* uncoated rutile-phase SnO2(110), ordered monolayer of the carboxylic acid C13H23F3O2 (R-COOH → RCOO* + H*, R = 12,12,12-trifluorododecyl, H* on a surface anion), grafting density 4.66 molecules/nm², 2 per simulation cell: rev-vdW-DF2 (remark: this kind of calculation missed its lab check; sensitive to the slab's thickness; such tilts were far too large; not every molecule is bonded to the surface; protons moved, so the layer isn't quite the equation's product) average tail tilt angle from the surface normal 37 deg
* h-BN, Mg_B-H_i pair, at the measured lattice, charge -1, spin 1/2, about Cs symmetry, nucleus: N with 3 B at 1.43 to 1.48 Å, 1.48 Å from the atom with the most spin, mean of 2 alike: HSE (remark: this charge is never the stable one) ¹⁴N isotropic hyperfine coupling constant 10.1 MHz, nitrogen-14 anisotropic hyperfine parameter (A∥ − a)/2 1.94 MHz, e²Qq/h (¹⁴N) -0.49 MHz, quadrupole asymmetry parameter 0.67, atomic spin population (Voronoi partitioning) 0.046 electrons, net s-electron spin within the atom's projector augmented-wave sphere 0.003 electrons
* a-InGaZnO (In:Ga:Zn = 3:2:1), In atom (bonded to 5 O; 3.64 Å from the defect) at an O vacancy holding one H (charge +1; as H on metal; the missing O was bonded to 1 In, 1 Ga and 1 Zn; nearest metals Ga at 1.8 Å, Zn at 1.9 Å, In at 2.3 Å, Ga at 3.2 Å and Ga at 3.5 Å): r²SCAN (remark: such values missed their lab check, which had only other elements; a learned potential made the glass; the sign means little, as η is near 1) C_Q(¹¹⁵In) 147 MHz, η (EFG) 0.93
* gas-phase reaction of GaF3 with (CH3)3CNH2 to form Ga((CH3)3CNH)F2 by proton transfer and HF elimination: CCSD(T)//ωB97X-D3(BJ) heat of reaction ΔH at 298 K 11.4 kJ mol⁻¹
* α-AlF3(01-12) (CN = 5 site), ligand transfer F* + SOCl2 → Cl* + SOFCl, which hands Cl to a top Al atom (originally bonded to 5 F), 1.92 nm² surface cell: r²SCAN+rVV10 (remark: not checked against measurements; the ligand ends on another atom) reaction energy from the separated reactants to the separated products 0.30 eV, ΔE_des of the gaseous product 0.38 eV
* wurtzite ZnO (0001) slab model (space group P63mc, 7 cation layers, no substrate), 2×2 cell (36 Å²), OH⁻ on the +P face and H⁺ on the −P face, 2 each, 1 Mg-for-Zn substitution(s) in the middle layers: r²SCAN+rVV10 (remark: not checked against measurements) mean Δ bond vector, doped vs undoped, cation layer 7 from the positive end of the polarization 0.00 angstrom
* monoclinic HfO2, N_O-Y_Hf pair, charge +3, spin 1/2, on the O site with 3 Hf at a mean 2.08 Å, about C1 symmetry, nucleus: Hf with 7 O at 2.02 to 2.26 Å and 1 N at 2.58 Å, 2.58 Å from the atom with the most spin: DD-PBE0 on HSE06 geometries atomic spin population (Voronoi partitioning) 0.001 electrons
* 4H-SiC(0001), with one H on each top Si atom, etch step (*C)SiH3 + H(g) → *C• + SiH4(g) (H• breaking the last Si-C back bond, from the Si side; once the site has reacted with 2 H2), 0.98 nm² cell: r²SCAN+rVV10 (remark: this method missed its lab check on barriers; a lower path may exist; may include the relief of strain in an etched pit; on the hexagonally stacked one of this polytype's two terraces; semilocal DFT tends to lower or remove radicals' barriers) ΔE‡_rev (adsorbed products → TS) 2.38 eV
* an O vacancy with added F near the interface of HfO2 on Si(001), 2.7 Å into the amorphous HfO2 from interface 1, the upper (001) face of Si against HfO2: HISS (remark: one site in one model; shallow levels aren't counted; a nearby site is lower; a lower state of another sort isn't counted) charge state of lowest formation energy over the whole Si band gap 1 e
* P-4m2 phase of Si3Ge with carbon substituted for 1.04% of its silicon atoms (3.8×10²⁰ dopants per cm³), ordered alloy, q = 0 dopants in a periodic supercell, 4 Si first neighbours, undoped-host r2SCAN lattice parameters, -42m site symmetry, scalar-relativistic: r²SCAN (remark: not checked against measurements; another form is close in energy, and other methods may prefer it) rms electron–impurity matrix element times supercell volume at momentum transfer 0.57 Å⁻¹, 0.21 eV from the band edge 65 eV Å³
* SiO2 on Si0.75Ge0.25(110) coherently strained to Si, Si dangling bond (backed by three Si, a centre of the Pb family) near the interface, 0.9 Å into the Si0.75Ge0.25 from interface 1, total charge 0, reaction: Si• + H2 → Si-H + H: HISS (remark: one path at one site in one model; the same calculation in HSE06 missed its lab check) reaction energy from isolated reactants to isolated products 1.03 eV
* ruthenium-containing [1-10] symmetric tilt boundary Σ11(332) in bcc molybdenum, occupying Mo lattice sites, 4.3 solutes per nm²: r²SCAN + Landauer transport (remark: this method missed its lab check on pure metals' clean boundaries; the functionals differ widely on the added resistance; may not be converged) RA_doped − RA_clean -0.065 fΩ m², RA 0.849 fΩ m², mean electron reflection probability 50.5 %, G/A (Landauer) 0.5952 ×10¹⁵ S/m²
* Ta2N in #162, B_i, other low-energy position, B in place of a host N pushed off-site, B neighbors Ta ×6 and N ×1, B offset 0.13 Å from the nearest regular N lattice site: r²SCAN closest B-Ta contact 2.16 angstrom, closest B-N contact 2.62 angstrom
* F on O's site in amorphous In-Zn oxide (In:Zn = 2:1), mean over sites: HISS (remark: a learned potential made the glass; not checked against measurements; a lower hop is often missed; one hop doesn't show how mobile it is; the sites that gave a value needn't be typical) lowest F hopping barrier, q = +1 1.31 eV
* the aqueous cleavage of the Si-O bond of Si(NH2)3-OSiH3 (a cluster model of silicon oxynitride) by H2PO4⁻, 3 further explicit waters, etchant at 1 mol/L, an alternative to the lowest path found, associative path: r²SCAN-D4/SMD//B3LYP-D4 (remark: this method missed its lab check) Gibbs free energy of activation ΔG‡ at 25 °C for the greatest climb from the reactants or any previously reached minimum 96.3 kJ mol⁻¹
* a-Ga2O3, Ga atom (bonded to 5 O at 1.87 to 2.03 Å) (the higher in coupling of 2 such), quenched structure 7, no defects: HSE06 on r²SCAN geometries (remark: such values missed their lab check; a learned potential made the glass) C_Q(⁷¹Ga) 20.2 MHz
* Si2CN4 in #41, K_Si: HSE K–N nearest-neighbour bond length for charge +3 2.68 angstrom, distance of the K atom from the lattice site, charge +3 3.89 angstrom, K–N nearest-neighbour bond length for charge +1 2.71 angstrom, distance of the K atom from the lattice site, charge +1 2.99 angstrom, K–N nearest-neighbour bond length for charge -1 2.62 angstrom, distance of the K atom from the lattice site, charge -1 1.72 angstrom
* an extra Sn atom in hydrogenated amorphous silicon carbide (SiC:H) with 42% H, charge +2, Fermi level at mid-gap, mean over cells' lowest sites: DD-PBE0 on r²SCAN geometries (remark: not checked against measurements; the glass is a bond-switching model) incorporation energy relative to an isolated Sn atom 1.63 eV
* amorphous In-Ga-Zn oxide (In:Ga:Zn = 10:1:1), In atom (bonded to 6 O; 3.72 Å from the defect) at an O vacancy with one H 3.3 Å away (charge -1; as H on metal; the missing O was bonded to 2 Ga and 1 Zn; the metals nearest to the vacant site are Ga at 1.6 Å, In at 2.0 Å, Ga at 2.2 Å, Zn at 3.3 Å and In at 3.7 Å): LAK on r²SCAN geometries (remark: such values missed their lab check, which had only other elements; a learned potential made the glass; it may ionize in a larger cell; metals trap two of the electrons, and in HSE06 such forms are almost never as stable as charge +1; includes a lasting rearrangement of the glass) C_Q(¹¹⁵In) -206 MHz
* protonolysis reaction CrO2Cl2(g) + H2O2(g) → CrO2(OOH)Cl(g) + HCl(g): r²SCAN-D4//ωB97X-D3(BJ) (remark: the same calculation in ωB97M-V missed its lab check on transition metals' reaction enthalpies) heat of reaction ΔH at 298 K -9.3 kJ mol⁻¹
* In-Zn-O in the amorphous phase (In:Zn at. ratio 5:1), O atom (bonded to 2 In and 2 Zn; 3.72 Å from the defect) at an O vacancy holding one H (charge -1; as H on metal; the missing O was bonded to 3 In; nearest metals In at 1.9 Å, In at 2.0 Å, In at 3.4 Å, In at 3.5 Å and Zn at 3.5 Å): r²SCAN (remark: such values missed their lab check; a learned potential made the glass; it may ionize in a larger cell; metals trap two of the electrons, and in HSE06 such forms are almost never as stable as charge +1) ¹⁷O quadrupole coupling C_Q (eQV_zz/h) 3.63 MHz, η (EFG) 0.40
* bare Cu2O(111) surface, surface Cu atom (bonded to O and H, and to C of the adsorbate; 0.7 Å below the adsorbate-free surface's top heavy atom) beside reacted SiH2(NHtBu)2 (split into C8H21N2Si (on Cu and O) and OH (with O from the slab, with no bond to the surface)), adsorbate coverage of 0.81 per nm²: r²SCAN on r²SCAN+rVV10 geometries (remark: another termination may be more stable; the surface is metastable, as it has a lower form; includes a rearrangement of the slab; other products may be lower) Bader atomic charge q(Cu) in the electronic ground state 0.49 e, atoms-in-molecules (AIM) charge on Cu with the core vacancy present and its charge counted 0.99 e
* protonolysis reaction VOCl3(g) + HI(g) → VOCl2I(g) + HCl(g): ωB97X-D3(BJ) entropy change from separated reactants to the transition state on the singlet potential energy surface at 298 K and 1 bar -136.3 J/(mol K), ΔZPVE from the separated reactants to the singlet TS -2.1 kJ mol⁻¹
* amorphous CaMgSi2O6, reaction Ca-O + NH3 → Ca-NH2 + H-O of one molecule with one Ca-O bond, at one 2.44 Å bond picked as typical, with the attacked Ca bonded to 5 O, and the leaving O to 1 Si, 1 Mg and 2 Ca at angles of 90°, 95° and 123° to the bond: transition-state theory on r²SCAN+rVV10 (remark: not checked against measurements; a learned potential made the glass; other bonds change too; the search is unsure in glasses with a metal; a higher saddle may lie on the way; no tunnelling or back reaction) log10 of the rate constant in s⁻¹ from the pre-reaction complex at 400 °C -0.4, log₁₀ of the pseudo-first-order rate constant per bond in s⁻¹, in equilibrium with gas at 1 bar and 400 °C -11.3, log10 of the rate constant in s⁻¹ from the pre-reaction complex at 900 °C 5.2, log₁₀ of the pseudo-first-order rate constant per bond in s⁻¹, in equilibrium with gas at 1 bar and 900 °C -4.3